First-principles data

[r2SCAN meta-GGA] tetragonal Mo1 Ta6 in I4/mmm, tetragonal, vanadium on the Ta site (site 2 of 3), 1 in 30: density of states within about 0.4 eV of the Fermi level = 1.142 states/eV per atom
[HSEsol] trigonal tristrontium dibismuthide (Sr3Bi2) in P-3m1, trigonal, (11-20) surface, 5.6 Å film: electron affinity = 2.66 eV
[GW (G0W0@HSE06)] rhombohedral Ga3 N2 P1 in R3, rhombohedral: computed widest gap near the Fermi level = 1.335 eV, computed gap between filled and empty levels = 1.335 eV
[r2SCAN+SOC] β-tungsten monoboride, Al_B, 1 in 14: density of states within about 0.4 eV of the Fermi level = 0.359 states/eV per atom
[r2SCAN meta-GGA] tetragonal Ag2 Al5 in I4/mmm, tetragonal, neutral V_Al (next to 8 Ag and 4 Al), 35-atom cell, Ag-rich (remark: doubtful): formation energy = 0.02 eV
[HSE06 hybrid DFT] monoclinic ordered GaP0.75Sb0.25 in Cm, monoclinic: lattice constant a = 13.20 Å, lattice constant b = 3.980 Å, lattice constant c = 6.903 Å, density = 4.590 g/cm³, mean distance to the nearest neighbour = 2.393 Å, β of the conventional cell = 100.0 °
[DFT-LDA] rhombohedral Li2 Mg1 N2 Zn1 in R3m, rhombohedral: computed smallest direct gap = 1.514 eV
[HISS] VPdAg in C2/c: computed band gap = 0.00 eV
[PET-OMat-S (machine-learned potential)] monoclinic Cu3 Fe2 Ge6 Mn1 in C2/m, monoclinic: formation energy = 0.02 eV/atom
[SG4] monoclinic Ni1 Si4 Ti1 in C2/m, monoclinic, neutral Ti_Ni, 36-atom cell: density of states within about 0.4 eV of the Fermi level = 0.373 states/eV per atom
[r2SCAN meta-GGA] orthorhombic N1 Nb3 Si1 in Cmcm, orthorhombic: volume = 14.1 Å³/atom
[MS-B86bl] rhombohedral As1 O1 Sc2 in R-3m, rhombohedral, Ga_As, 1 in 7: density of states within about 0.4 eV of the Fermi level = 0.444 states/eV per atom
[r2SCAN meta-GGA] Ca2Au3Zn6 in P-62m, (10-10) surface, 19.8 Å film (remark: doubtful): density of states within about 0.2 eV of the Fermi level = 0.380 states/eV per atom
[HSE06+D3(BJ)] monoclinic Mo1 Se4 Ta1 in Pm, monoclinic, two-dimensional (2D) nanosheet, 2 layers: density of states within about 0.2 eV of the Fermi level = 0.353 states/eV per atom
[DFT (PBEsol)] hexagonal Co2 Ru1 Sc3 Sn3 in P-62m, hexagonal, In_Sn, 1 in 9: density of states within about 0.4 eV of the Fermi level = 0.779 states/eV per atom, spin polarisation near the Fermi level = -7.28 %, net spin moment of the cell = 0.995 μB, largest spin moment on one atom = 0.301 μB
[rVV10] monoclinic S4 Te1 Zr1 in P2/m, monoclinic (remark: without LO-TO splitting): highest zone-center phonon = 302 cm-1
[HSE06 hybrid DFT] cubic Ra2 Sn1(111) in Fm-3m, cubic, 9.8 Å film: electron affinity = 1.99 eV
[HSE06 hybrid DFT] trigonal Au1 In1 Y1 in P31m, trigonal, neutral V_Au (next to 6 In and 3 Y), 27-atom cell: density of states within about 0.4 eV of the Fermi level = 0.370 states/eV per atom
[DFT (PBEsol)] triclinic Cd5 Hg1 Te6 in P1, triclinic, Bi_Cd (site 4 of 5), 1 in 10: computed widest gap near the Fermi level = 0.309 eV, computed gap between filled and empty levels = 0.000 eV
[SOGGA] tetragonal Ag1 O2 Rb5 Te1 in P4/mmm, tetragonal, Cd_Ag, 1 in 4: computed widest gap near the Fermi level = 0.784 eV, computed gap between filled and empty levels = 0.000 eV
[r2SCAN+rVV10] tetragonal Cu1 Pd2 Zr1(100) in I4/mmm, tetragonal, 3.9 Å film: work function = 4.25 eV
[AM05] WMo in Amm2, (010) surface, 4.4 Å film: computed band gap = 0.00 eV
[r2SCAN meta-GGA] Pd5In6 in C2/m, neutral In vacancy (13-fold site), 33-atom cell: density of states within about 0.4 eV of the Fermi level = 0.354 states/eV per atom
[DFT (PBEsol)] monoclinic Fe5 Pd2 Pt5(100) in C2/m, monoclinic, 12.1 Å film: surface energy = 2.38 J/m2
[r2SCAN+SOC] V7Ru in I4/mmm, (100) surface, 4.2 Å film (remark: doubtful: it includes the strain energy of another functional's geometry): surface energy = 2.89 J/m2
[HISS] trigonal Ba3 O9 Sc2 Zr1 in P-3m1, trigonal, Ti_Sc, 1 in 4: net spin moment of the cell = 3 μB, largest spin moment on one atom = 0.534 μB
[PET-OMAD-S+D3(BJ) (machine-learned potential)] tetragonal Cl5 Cs2 Tl1(100) in I4mm, tetragonal, 19.3 Å film: surface energy = 0.21 J/m2
[TM] triclinic S2 Se1 Sn3 Te1 in P-1, triclinic: computed band gap = 0.00 eV
[HSE06 hybrid DFT] monoclinic aluminum telluride (Al2Te3) in Cc, monoclinic, (010) surface, 12.7 Å film: electron affinity = 3.79 eV
[r2SCAN meta-GGA] monoclinic La1 O7 Ti3 in P2_1/m, monoclinic, S_O (site 5 of 7), 1 in 28: substitution energy = 3.87 eV
[r2SCAN meta-GGA] tetragonal C1 Hf4 N3(110) in P4/mmm, tetragonal, 6.8 Å film (remark: doubtful): density of states within about 0.2 eV of the Fermi level = 0.189 states/eV per atom
[MVS] tetragonal As1 S4 Sc1 in I-4, tetragonal: electron effective mass = 0.87 m_e